Simulation summary

Al2Ga2In3As7 [I-4m2]
functional: DFT-HSE06
lowest zone-center optical phonon frequency (negative if imaginary): 41.73 1/cm

rock-salt YN [Fm-3m], +1.2% shear strain between [001] and [110]
functional: MACE-MPA-0 (machine-learned potential)
lowest zone-center optical phonon frequency (negative if imaginary): 196.6 1/cm

ordered Zr0.5Ti0.5C [P-3m1]
functional: DFT-HSE06
lowest zone-center optical phonon frequency (negative if imaginary): -316.1 1/cm

Co4Zr3Ge4 [Immm], ε_biax = -0.8% in the (001) plane
functional: DFT-r2SCAN
lowest zone-center optical phonon frequency (negative if imaginary): 101.4 1/cm

SbSeBr [P3m1]
functional: r2SCAN+D3(BJ)
lowest zone-center optical phonon frequency (negative if imaginary): 72.97 1/cm
average lattice thermal conductivity at 300 K: 1.750 W/(m K)
in-plane (⊥ c) lattice thermal conductivity at 300 K: 2.286 W/(m K)
isotopically pure lattice thermal conductivity κ_pure at 300 K, averaged over x, y and z: 1.756 W/(m K)

NiCoIr2 [C2/m], under uniaxial strain of +1.5% in the [100] direction, other dimensions fixed
functional: MACE-MPA-0 (machine-learned potential)
lowest zone-center optical phonon frequency (negative if imaginary): 95.11 1/cm

ordered Zn0.5Hg0.5Se [Cm], under uniaxial strain of +2% in the [001] direction, other dimensions fixed
functional: MACE-MPA-0 (machine-learned potential)
lowest zone-center optical phonon frequency (negative if imaginary): 20.70 1/cm

Mn2OSe [I-42d]
functional: DFT-PBEsol
remark: not the ground state
lowest zone-center optical phonon frequency (negative if imaginary): 66.55 1/cm

Heusler ScCu2In [Fm-3m], -1% biaxial strain in the (001) plane
functional: CHGNet 0.3.0 (machine-learned potential)
lowest zone-center optical phonon frequency (negative if imaginary): 39.60 1/cm

CaPb2AsBr2Cl [P4/mmm], cell parameters taken from Pb2CaSbBr2Cl
functional: DFT-HSE06
lowest zone-center optical phonon frequency (negative if imaginary): -105.5 1/cm

MnEuSbF [Pmmn], under 3 GPa pressure
functional: DFT-r2SCAN
lowest zone-center optical phonon frequency (negative if imaginary): 74.20 1/cm

Ga4AlNSb4 [R3m]
functional: SevenNet-0 (machine-learned potential)
lowest zone-center optical phonon frequency (negative if imaginary): -174.6 1/cm

NbCsTeO6 [P312]
functional: DFT-PBEsol
lowest zone-center optical phonon frequency (negative if imaginary): 37.02 1/cm
mean electronic dielectric constant ε_∞: 3.583
polarization-averaged long-wavelength refractive index: 1.893
birefringence Δn (n_e − n_o): -0.386

CaRuIrSi2 [I-4m2]
functional: MACE-MPA-0 (machine-learned potential)
lowest zone-center optical phonon frequency (negative if imaginary): 141.3 1/cm

Tl2LaRbI6 [R3]
functional: DFT-r2SCAN
lowest zone-center optical phonon frequency (negative if imaginary): 21.98 1/cm

Hg3Cd2S3Se2 [Imm2], ε_biax = +1.2% in the (001) plane
functional: Stillinger-Weber (force field)
lowest zone-center optical phonon frequency (negative if imaginary): 43.78 1/cm

CuRu4Nb3 [I4/mmm], ε_biax = -3.6% in the (001) plane
functional: DFT-r2SCAN
lowest zone-center optical phonon frequency (negative if imaginary): 120.7 1/cm

CaRh2TlPb [I4mm], at 5 GPa
functional: DFT-HSE06
lowest zone-center optical phonon frequency (negative if imaginary): 53.75 1/cm

GaLuO3 [R-3c]
functional: DFT-r2SCAN
lowest zone-center optical phonon frequency (negative if imaginary): -137.6 1/cm
mean electronic dielectric constant ε_∞: 4.251
polarization-averaged long-wavelength refractive index: 2.062
birefringence Δn (n_e − n_o): -0.069

C11b MoGe2, under uniaxial strain of +1.6% in the [001] direction, other dimensions fixed
functional: SevenNet-0 (machine-learned potential)
lowest zone-center optical phonon frequency (negative if imaginary): 18.16 1/cm

CdPb3S2Se2 [R3m], -4.5% [11-20] uniaxial strain
functional: PET-OMAD-S (machine-learned potential)
lowest zone-center optical phonon frequency (negative if imaginary): 29.38 1/cm

GaZn3 [I4/mmm]
functional: DFT-PBEsol
lowest zone-center optical phonon frequency (negative if imaginary): 95.63 1/cm

NbRuRhGa [F-43m]
functional: PET-OMat-S (machine-learned potential)
lowest zone-center optical phonon frequency (negative if imaginary): 131.2 1/cm

B5P2As2Sb [Imm2]
functional: DFT-r2SCAN
lowest zone-center optical phonon frequency (negative if imaginary): 137.7 1/cm
average lattice thermal conductivity at 300 K: 141.3 W/(m K)
isotopically pure lattice thermal conductivity κ_pure at 300 K, averaged over x, y and z: 157.6 W/(m K)

ordered Si0.75Ge0.25O2 [R-3]
functional: DFT-r2SCAN
lowest zone-center optical phonon frequency (negative if imaginary): 179.6 1/cm
in-plane (⊥ c) lattice thermal conductivity at 300 K: 14.31 W/(m K)

half-Heusler IrTiSb [F-43m], under 2 GPa pressure
functional: SevenNet-0 (machine-learned potential)
lowest zone-center optical phonon frequency (negative if imaginary): 130.4 1/cm

GaCdZn2Sr [I4mm]
functional: DFT-PBEsol
lowest zone-center optical phonon frequency (negative if imaginary): 42.34 1/cm

LiNa3Cs2SbAs [Pm]
functional: r2SCAN+D3(BJ)
lowest zone-center optical phonon frequency (negative if imaginary): 30.53 1/cm

Al2NP [R3m], cell parameters taken from Ga2NP
functional: DFT-PBEsol
lowest zone-center optical phonon frequency (negative if imaginary): 79.47 1/cm

Al3CoIr2Ti3 [P-62m]
functional: DFT-r2SCAN
lowest zone-center optical phonon frequency (negative if imaginary): 98.55 1/cm

ZnCd4Mg2Te7 [R3m]
functional: DFT-r2SCAN
lowest zone-center optical phonon frequency (negative if imaginary): 17.63 1/cm
average lattice thermal conductivity at 300 K: 4.308 W/(m K)
in-plane (⊥ c) lattice thermal conductivity at 300 K: 4.573 W/(m K)
isotopically pure lattice thermal conductivity κ_pure at 300 K, averaged over x, y and z: 4.399 W/(m K)

CuAg2GeTe4 [I-42m]
functional: DFT (LDA)
lowest zone-center optical phonon frequency (negative if imaginary): 46.92 1/cm